Q: What does DFT (LDA) give for wz-Al$_{0.67}$Sc$_{0.33}$N:Zn,Si with 4.17% Zn and 4.17% Si as percentages of all cation sites (unstressed, disorder represented by a single Al$_{28}$Sc$_{16}$Si$_{2}$Zn$_{2}$N$_{48}$ quasirandom cell)?
A: The ε$_{⊥}$(0) relative to c at fixed strain is 9.99 and the static dielectric constant along c at fixed strain is 14.10.

Q: What does harmonic transition-state theory on r²SCAN+rVV10//rev-vdW-DF2 give for the reaction SiC* → C* + Si* on Si-terminated MnP-type RhSi(011) (axes b < a < c) (remark: the same calculation in rev-vdW-DF2 missed its lab check on barriers)?
A: The log10 k$_{b}$ (s⁻¹ per site, unit coverages) at 300 °C is 9.1.